According to harmonic transition-state theory on rev-vdW-DF2, the reaction Co(iPr-amd)2* → Co(CH3CH(CH3)NC(CH3)NC(CH3)CH3)(iPr-amd)* + H* on Co/Si-terminated CoSi(100) precovered with 20.5 Co per nm² (1.56 nm² cell, iPr-amd: N,N'-diisopropylacetamidinate) (remark: this method missed its lab check on clean surfaces' barriers; may be too fast, as any rise to the separated fragments isn't counted) has a log10 k<sub>fwd</sub> (s⁻¹) at 200 °C of 6.5, a log10 k<sub>fwd</sub> (s⁻¹) at 300 °C of 7.6, a log10 k<sub>fwd</sub> (s⁻¹) at 400 °C of 8.4 and a base-10 logarithm of the reactive sticking coefficient at 300 °C of 0.0. At the harmonic transition-state theory on optB88-vdW//rev-vdW-DF2 level, the decomposition of adsorbed SiHCl<sub>3</sub> to adsorbed SiHCl<sub>2</sub> and adsorbed Cl on silicon-terminated C54 TiSi<sub>2</sub>(111) with 5.9 preadsorbed iodine atoms per square nanometer (A = 1.36 nm²) (remark: the same calculation in rev-vdW-DF2 missed its lab check on clean surfaces' barriers; the layer has a lower arrangement that the search missed; the surface itself rearranges; only an estimate, as no saddle converged) shows a log10 k<sub>fwd</sub> (s⁻¹) at 200 °C of -8.4, a log10 k<sub>fwd</sub> (s⁻¹) at 300 °C of -4.9, a log10 k<sub>fwd</sub> (s⁻¹) at 400 °C of -2.5 and a log10(s<sub>r</sub>) at 300 °C, with s<sub>r</sub> the reactive sticking coefficient without blocking by the layer of -16.7. According to harmonic transition-state theory on rev-vdW-DF2, Ir(cod)* → Ir* + cod* on Ir(100) (cod: 1,5-cyclooctadiene) (remark: this method missed its lab check on barriers; a much lower path may exist; no saddle was found on the path) has a log10 k<sub>fwd</sub> (s⁻¹) at 200 °C of -1.2, a log10 k<sub>fwd</sub> (s⁻¹) at 300 °C of 1.4, a log10 k<sub>fwd</sub> (s⁻¹) at 400 °C of 3.2 and a log10(k<sub>rev</sub>/s⁻¹) at 300 °C, per site at unit coverages of 5.6. At the harmonic transition-state theory on r²SCAN+rVV10//rev-vdW-DF2 level, decomposition of adsorbed Hf(NH)I<sub>3</sub> to adsorbed HfI<sub>3</sub> and adsorbed NH on Hf/N-terminated HfN(100) (remark: the same calculation in rev-vdW-DF2 missed its lab check on barriers; no saddle was found on the path) shows a log10 k<sub>fwd</sub> (s⁻¹) at 200 °C of -12.4, a log10 k<sub>fwd</sub> (s⁻¹) at 300 °C of -7.8, a log10 k<sub>fwd</sub> (s⁻¹) at 400 °C of -4.5 and a log10(k<sub>rev</sub>/s⁻¹) at 300 °C, per site at unit coverages of 10.2. According to harmonic transition-state theory on optB88-vdW//rev-vdW-DF2, the decomposition of surface-bound SiH<sub>4</sub> to surface-bound SiH<sub>3</sub> and H on Mo(321) with 5.4 coadsorbed Si atoms per nm² (A = 1.11 nm²) (remark: the same calculation in rev-vdW-DF2 missed its lab check on clean surfaces' barriers; an adsorbed state may be short-lived; it may split as it lands) has a log10 k<sub>fwd</sub> (s⁻¹) at 200 °C of 12.9, a log10 k<sub>fwd</sub> (s⁻¹) at 300 °C of 12.9 and a log10 k<sub>fwd</sub> (s⁻¹) at 400 °C of 12.9. At the harmonic transition-state theory on rev-vdW-DF2 level, the reaction N2O* → NO* + N* on Ru(0001) precovered with 1.3 dmpd per nm² (1.59 nm² cell, dmpd: 2,4-dimethylpentadienyl) (remark: this method missed its lab check on clean surfaces' barriers) shows a log10 k<sub>fwd</sub> (s⁻¹) at 200 °C of 11.0, a log10 k<sub>fwd</sub> (s⁻¹) at 300 °C of 11.3, a log10 k<sub>fwd</sub> (s⁻¹) at 400 °C of 11.6, a log10(k<sub>rev</sub>/s⁻¹) at 300 °C, per site at unit coverages of -7.2 and a log10(s<sub>r</sub>) at 300 °C, with s<sub>r</sub> the reactive sticking coefficient without blocking by the layer of 0.0. According to harmonic transition-state theory on optB88-vdW//rev-vdW-DF2, SiF<sub>3</sub>* → SiF<sub>2</sub>* + F* on Si/Ti-terminated Ti<sub>5</sub>Si<sub>3</sub>(0001) (remark: the same calculation in rev-vdW-DF2 missed its lab check on barriers; the program warned about an electronic state) has a log10 k<sub>fwd</sub> (s⁻¹) at 200 °C of 3.6, a log10 k<sub>fwd</sub> (s⁻¹) at 300 °C of 5.3, a log10 k<sub>fwd</sub> (s⁻¹) at 400 °C of 6.5 and a log10(k<sub>rev</sub>/s⁻¹) at 300 °C, per site at unit coverages of -2.1. At the harmonic transition-state theory on r²SCAN+rVV10//rev-vdW-DF2 level, the reaction CH3N* → CH2N* + H* on Al/Ru-terminated RuAl(110) (remark: the same calculation in rev-vdW-DF2 missed its lab check on barriers; the slab's lower magnetic state isn't used) shows a log10 k<sub>fwd</sub> (s⁻¹) at 200 °C of 10.5, a log10 k<sub>fwd</sub> (s⁻¹) at 300 °C of 10.9, a log10 k<sub>fwd</sub> (s⁻¹) at 400 °C of 11.1 and a log10(k<sub>rev</sub>/s⁻¹) at 300 °C, per site at unit coverages of 7.7.